First-principles data

| Compound | Symmetry | Functional | B0 [GPa] |
|---|---|---|---|
| Mo₂O₅ | Cccm, #66 | r2SCAN+U | 48 |
| RuCrF₈ | P-1, #2 | r2SCAN+U+rVV10 | 27 |